Calculated properties

[DFT-LDA] polar Pca2₁ phase of ZrO2 with 6.25 cat.% Zn and 6.25 cat.% Mo, stress-free, one Zr28Zn2Mo2O64 SQS, monodomain, 1 = long axis, 3 = polarization direction with fluorite as the nonpolar reference (remark: not checked against measurements): piezoelectric stress coefficient e33 = -1.88 C/m2, piezoelectric stress coefficient e31 = -1.81 C/m2, piezoelectric stress coefficient e32 = -1.90 C/m2, piezoelectric stress coefficient e15 = -0.21 C/m2, piezoelectric stress coefficient e24 = 0.85 C/m2
[r²SCAN] wz-GaN:Ca,Nb with 25% Ca and 12.5% Nb as percentages of all cation sites, σ = 0, monodomain, single SQS configuration, Ga30Ca12Nb6N48 (remark: not checked against measurements; functionals disagree widely): piezoelectric stress coefficient e33 = -0.07 C/m2
[GGA-PBEsol] polar Pca2₁ phase of Hf0.5Zr0.5O2 with 6.25 cat.% Sr and 6.25 cat.% W, stress-free, one Hf14Zr14Sr2W2O64 SQS, monodomain, 1 = long axis, 3 = polarization direction with fluorite as the nonpolar reference (remark: not checked against measurements): piezoelectric stress coefficient e33 = -1.62 C/m2, piezoelectric stress coefficient e31 = -2.03 C/m2, piezoelectric stress coefficient e32 = -1.63 C/m2, piezoelectric stress coefficient e15 = -0.26 C/m2, piezoelectric stress coefficient e24 = 0.74 C/m2
[DFT-LDA] wurtzite GaN with Li on 4.17% of the cation sites and Ta on 4.17% of the cation sites, stress-free, one quasi-random Ga44Li2Ta2N48 cell, single domain (remark: not checked against measurements): piezoelectric stress coefficient e33 = 0.91 C/m2, piezoelectric stress coefficient e31 = -0.45 C/m2, piezoelectric stress coefficient e15 = -0.30 C/m2, effective thin-film piezoelectric coefficient e31,f = -0.70 C/m2
[DFT-LDA] polar orthorhombic (Pca21) Hf0.5Zr0.5O2 with Ba on 6.25% of the cation sites and compensating vacancies on 3.12% of the O sites, Hf15Zr15Ba2O62 SQS (one configuration), (001) film, in-plane strain 0% biaxial, single domain, long axis labelled 1, polarization axis labelled 3 with its sense taken from the fluorite parent (remark: not checked against measurements): piezoelectric stress coefficient e33 = -1.77 C/m2, piezoelectric stress coefficient e31 = -1.17 C/m2, piezoelectric stress coefficient e32 = -1.91 C/m2, piezoelectric stress coefficient e15 = -0.19 C/m2, piezoelectric stress coefficient e24 = 0.55 C/m2
[r²SCAN] polar Pca2₁ phase of ZrO2 with 6.25 cat.% Ge and 6.25 cat.% Sn, stress-free, one Zr28Ge2Sn2O64 SQS, monodomain, 1 = long axis, 3 = polarization direction with fluorite as the nonpolar reference (remark: not checked against measurements; the polar phase is strongly distorted): piezoelectric stress coefficient e33 = -2.55 C/m2, piezoelectric stress coefficient e31 = -3.39 C/m2, piezoelectric stress coefficient e32 = -2.62 C/m2, piezoelectric stress coefficient e15 = -0.56 C/m2, piezoelectric stress coefficient e24 = 0.88 C/m2
[r2SCAN+rVV10] wurtzite GaN with Cr on 8.33% of the cation sites, stress-free, one quasi-random Ga44Cr4N48 cell, single domain (remark: not checked against measurements; the gap is narrow, which makes responses unsure): piezoelectric stress coefficient e33 = 0.85 C/m2, piezoelectric stress coefficient e31 = -0.41 C/m2, piezoelectric stress coefficient e15 = -0.24 C/m2, effective thin-film piezoelectric coefficient e31,f = -0.65 C/m2
[GGA-PBEsol] polar orthorhombic (Pca21) ZrO2 with Ge on 6.25% of the cation sites and Ce on 6.25% of the cation sites, stress-free, one quasi-random Zr28Ge2Ce2O64 cell, single domain, axis 1 the long one and 3 along the polarization as counted from fluorite (remark: not checked against measurements): piezoelectric stress coefficient e33 = -2.15 C/m2, piezoelectric stress coefficient e31 = -1.55 C/m2, piezoelectric stress coefficient e32 = -2.24 C/m2, piezoelectric stress coefficient e15 = -0.34 C/m2, piezoelectric stress coefficient e24 = 1.26 C/m2
[DFT-LDA] polar orthorhombic (Pca21) Hf0.25Zr0.75O2 with Ba on 3.12% of the cation sites and compensating vacancies on 1.56% of the O sites, stress-free, one Zr24Hf7BaO63 SQS, monodomain, 1 = long axis, 3 = polarization direction with fluorite as the nonpolar reference (remark: not checked against measurements): piezoelectric stress coefficient e33 = -1.75 C/m2, piezoelectric stress coefficient e31 = -1.20 C/m2, piezoelectric stress coefficient e32 = -1.81 C/m2, piezoelectric stress coefficient e15 = -0.17 C/m2, piezoelectric stress coefficient e24 = 0.68 C/m2
[r²SCAN] Ga,F-codoped polar orthorhombic Hf0.5Zr0.5O2 (Pca2₁) with Ga on 3.12% of cation sites and F on 1.56% of anion sites, stress-free, one Zr16Hf15GaO63F SQS, monodomain, 1 = long axis, 3 = polarization direction with fluorite as the nonpolar reference (remark: not checked against measurements): piezoelectric stress coefficient e33 = -1.42 C/m2, piezoelectric stress coefficient e31 = -2.08 C/m2, piezoelectric stress coefficient e32 = -1.67 C/m2, piezoelectric stress coefficient e15 = -0.38 C/m2, piezoelectric stress coefficient e24 = 0.69 C/m2
[DFT-LDA] wurtzite GaN with Ca on 18.8% of the cation sites and compensating vacancies on 6.25% of the N sites, σ = 0, monodomain, single SQS configuration, Ga39Ca9N45 (remark: not checked against measurements; the gap is narrow, which makes responses unsure): piezoelectric stress coefficient e33 = 1.16 C/m2, piezoelectric stress coefficient e31 = -0.50 C/m2, piezoelectric stress coefficient e15 = -0.35 C/m2, effective thin-film piezoelectric coefficient e31,f = -0.92 C/m2
[r2SCAN+rVV10] Zn0.67Mg0.33O (wurtzite), Si content 2.08% of cation sites, compensating cation vacancies 2.08% of cation sites, σ = 0, monodomain, single SQS configuration, Zn30Mg16SiO48 (remark: not checked against measurements): piezoelectric stress coefficient e33 = 1.48 C/m2, piezoelectric stress coefficient e31 = -0.66 C/m2, piezoelectric stress coefficient e15 = -0.48 C/m2, effective thin-film piezoelectric coefficient e31,f = -1.47 C/m2
[HSE] polar orthorhombic (Pca21) ZrO2 with Eu on 12.5% of the cation sites and compensating vacancies on 3.12% of the O sites, stress-free, one Zr28Eu4O62 SQS, monodomain, 1 = long axis, 3 = polarization direction with fluorite as the nonpolar reference (remark: not checked against measurements; a more distorted form of the stress-free polar phase is lower; functionals disagree widely): piezoelectric stress coefficient e33 = -0.80 C/m2
[r²SCAN] Y,Cl-codoped polar orthorhombic ZrO2 (Pca2₁) with Y on 6.25% of cation sites and Cl on 3.12% of anion sites, stress-free, one Zr30Y2O62Cl2 SQS, monodomain, 1 = long axis, 3 = polarization direction with fluorite as the nonpolar reference (remark: not checked against measurements): piezoelectric stress coefficient e33 = -1.86 C/m2, piezoelectric stress coefficient e31 = -2.09 C/m2, piezoelectric stress coefficient e32 = -2.13 C/m2, piezoelectric stress coefficient e15 = -0.33 C/m2, piezoelectric stress coefficient e24 = 0.65 C/m2
[GGA-PBEsol] polar Pca2₁ phase of Hf0.5Zr0.5O2 with 6.25 cat.% Zn and 6.25 cat.% W, stress-free, one Hf14Zr14Zn2W2O64 SQS, monodomain, 1 = long axis, 3 = polarization direction with fluorite as the nonpolar reference (remark: not checked against measurements): piezoelectric stress coefficient e33 = -1.47 C/m2, piezoelectric stress coefficient e31 = -2.09 C/m2, piezoelectric stress coefficient e32 = -1.61 C/m2, piezoelectric stress coefficient e15 = -0.30 C/m2, piezoelectric stress coefficient e24 = 0.71 C/m2
[DFT-LDA] polar orthorhombic (Pca21) ZrO2 with Y on 12.5% of the cation sites and compensating vacancies on 3.12% of the O sites, Zr28Y4O62 SQS (one configuration), (001) film, in-plane strain 0% biaxial, single domain, long axis labelled 1, polarization axis labelled 3 with its sense taken from the fluorite parent (remark: not checked against measurements; a more distorted form of the stress-free polar phase is lower): piezoelectric stress coefficient e33 = -0.95 C/m2, piezoelectric stress coefficient e31 = 1.47 C/m2, piezoelectric stress coefficient e32 = -1.09 C/m2, piezoelectric stress coefficient e15 = 0.17 C/m2, piezoelectric stress coefficient e24 = 0.93 C/m2
[r²SCAN] Pca2_1 HfO2:(La,Y) with 3.12% La and 3.12% Y on the cation sublattice and 1.56% charge-compensating V_O on the O sublattice, stress-free, one Hf30LaYO63 SQS, monodomain, 1 = long axis, 3 = polarization direction with fluorite as the nonpolar reference (remark: not checked against measurements): piezoelectric stress coefficient e33 = -1.35 C/m2, piezoelectric stress coefficient e31 = -1.69 C/m2, piezoelectric stress coefficient e32 = -1.57 C/m2, piezoelectric stress coefficient e15 = -0.28 C/m2, piezoelectric stress coefficient e24 = 0.56 C/m2
[DFT-LDA] wz-AlN:In,La with 16.7% In and 16.7% La as percentages of all cation sites, σ = 0, monodomain, single SQS configuration, Al32In8La8N48 (remark: not checked against measurements): piezoelectric stress coefficient e33 = 1.34 C/m2, piezoelectric stress coefficient e31 = -0.64 C/m2, piezoelectric stress coefficient e15 = -0.56 C/m2, effective thin-film piezoelectric coefficient e31,f = -1.13 C/m2
[DFT-LDA] Zn0.67Mg0.33O (wurtzite), Ti content 4.17% of cation sites, compensating cation vacancies 4.17% of cation sites, σ = 0, monodomain, single SQS configuration, Zn28Mg16Ti2O48 (remark: not checked against measurements): piezoelectric stress coefficient e33 = 2.03 C/m2, piezoelectric stress coefficient e31 = -0.40 C/m2, piezoelectric stress coefficient e15 = -0.43 C/m2, effective thin-film piezoelectric coefficient e31,f = -2.02 C/m2
[HSE] polar Pca2₁ phase of Hf0.5Zr0.5O2 with 6.25 cat.% Sr and 12.5 cat.% Ta, stress-free, one Hf13Zr13Ta4Sr2O64 SQS, monodomain, 1 = long axis, 3 = polarization direction with fluorite as the nonpolar reference (remark: not checked against measurements): piezoelectric stress coefficient e33 = -1.34 C/m2, piezoelectric stress coefficient e31 = -2.80 C/m2, piezoelectric stress coefficient e32 = -2.00 C/m2, piezoelectric stress coefficient e15 = -0.34 C/m2, piezoelectric stress coefficient e24 = 0.75 C/m2
[HSE] polar orthorhombic (Pca21) Hf0.75Zr0.25O2 with Al on 6.25% of the cation sites and compensating vacancies on 1.56% of the O sites, stress-free, one quasi-random Hf23Zr7Al2O63 cell, single domain, axis 1 the long one and 3 along the polarization as counted from fluorite (remark: not checked against measurements): piezoelectric stress coefficient e33 = -1.18 C/m2, piezoelectric stress coefficient e31 = -1.89 C/m2, piezoelectric stress coefficient e32 = -1.42 C/m2, piezoelectric stress coefficient e15 = -0.34 C/m2, piezoelectric stress coefficient e24 = 0.78 C/m2
[r²SCAN] wz-Al0.67Sc0.33N:Ca,Hf with 4.17% Ca and 4.17% Hf as percentages of all cation sites, σ = 0, monodomain, single SQS configuration, Al28Sc16Hf2Ca2N48 (remark: not checked against measurements): piezoelectric stress coefficient e33 = 2.47 C/m2, piezoelectric stress coefficient e31 = -0.68 C/m2, piezoelectric stress coefficient e15 = -0.25 C/m2, effective thin-film piezoelectric coefficient e31,f = -2.34 C/m2
[DFT-LDA] wurtzite Al0.67Sc0.33N with 8.33% of the anions replaced by As, σ = 0, monodomain, single SQS configuration, Al32Sc16N44As4 (remark: not checked against measurements): piezoelectric stress coefficient e33 = 1.89 C/m2, piezoelectric stress coefficient e31 = -0.60 C/m2, piezoelectric stress coefficient e15 = -0.27 C/m2, effective thin-film piezoelectric coefficient e31,f = -1.54 C/m2
[r2SCAN+rVV10] La,H-codoped polar orthorhombic ZrO2 (Pca2₁) with La on 3.12% of cation sites and H on 1.56% of anion sites, stress-free, one Zr31LaO63H SQS, monodomain, 1 = long axis, 3 = polarization direction with fluorite as the nonpolar reference (remark: not checked against measurements): piezoelectric stress coefficient e33 = -1.66 C/m2, piezoelectric stress coefficient e31 = -1.69 C/m2, piezoelectric stress coefficient e32 = -1.86 C/m2, piezoelectric stress coefficient e15 = -0.26 C/m2, piezoelectric stress coefficient e24 = 0.68 C/m2